Computed values

Calculations on a neutral Pt vacancy in Co4PtNi (P6/mmm) (36-atom cell) with DFT (r2SCAN) yield an electronic DOS in a window of about ±0.4 eV centered on the Fermi energy of 0.779 states/eV per atom, a spin polarisation in the vicinity of the Fermi level of -67.66 % and a maximum local spin moment of 2.114 μ_B. Calculations on Y2Au4ZnGa3 (C222, no. 21) with DFT-PBEsol yield an electronic DOS in a window of about ±0.4 eV centered on the Fermi energy of 0.474 states/eV per atom. Calculations on Gd substituting for La in LaRhBN (P4/nmm) (1 in 8) with DFT (r2SCAN) yield an electronic DOS in a window of about ±0.4 eV centered on the Fermi energy of 0.192 states/eV per atom, a spin polarisation in the vicinity of the Fermi level of -0.07 %, a total magnetization of the cell of 7.02 μ_B and a maximum local spin moment of 6.968 μ_B. With DFT-PBEsol, we obtain for CuCr5Se8 (I-4m2) an electronic DOS in a window of about ±0.4 eV centered on the Fermi energy of 0.301 states/eV per atom, a spin polarisation in the vicinity of the Fermi level of 91.56 % and a maximum local spin moment of 3.194 μ_B. Calculations on a substitutional Ta impurity at the Ru site in Ru2B3 (P63/mmc, no. 194) (substituted fraction x = 1/16) with DFT (LDA) yield an electronic DOS in a window of about ±0.4 eV centered on the Fermi energy of 0.241 states/eV per atom. With r²SCAN+SOC, we obtain for a substitutional Sn impurity at the Al site in ZrCu4Al (F-43m, no. 216) (substituted fraction x = 1/4) an electronic DOS in a window of about ±0.4 eV centered on the Fermi energy of 0.583 states/eV per atom. With DFT-PBEsol, we obtain for a substitutional Si impurity at the Ga site (site 1 of 2) in Mg3Ga (R-3m, no. 166) (substituted fraction x = 1/8) an electronic DOS in a window of about ±0.4 eV centered on the Fermi energy of 0.376 states/eV per atom. With r²SCAN+SOC, we obtain for a neutral H interstitial in Eu2SO6 (C2/c) (36-atom cell) an electronic DOS in a window of about ±0.4 eV centered on the Fermi energy of 0.350 states/eV per atom, a total magnetization of the cell of 48.82 μ_B, a maximum local spin moment of 5.975 μ_B and a largest magnitude of the atomic orbital moment μ_L of 0.448 μ_B. Calculations on Ti2MnSe4S2 (C2/m, no. 12) with hybrid DFT (HSE06) yield an electronic DOS in a window of about ±0.4 eV centered on the Fermi energy of 0.116 states/eV per atom, a spin polarisation in the vicinity of the Fermi level of 67.48 % and a maximum local spin moment of 3.517 μ_B. Calculations on a substitutional Si impurity at the Ge site in SrMg6Ge2 (P4/mmm, no. 123) (substituted fraction x = 1/8) with DFT (r2SCAN) yield an electronic DOS in a window of about ±0.4 eV centered on the Fermi energy of 0.307 states/eV per atom. Calculations on MoCr4Ir (F-43m, no. 216) with DFT-PBEsol yield an electronic DOS in a window of about ±0.4 eV centered on the Fermi energy of 0.979 states/eV per atom. With SG4, we obtain for a neutral Ni-on-Zn antisite in Ni2ZnAl2 (P4/mbm) (30-atom cell) an electronic DOS in a window of about ±0.4 eV centered on the Fermi energy of 0.329 states/eV per atom.